crystal & space group & system & method & ionisation energy [eV] \\
\hline
alumina(11-20) surface & R3m & 7.6 Å film & HSE06@PBE & 8.05 \\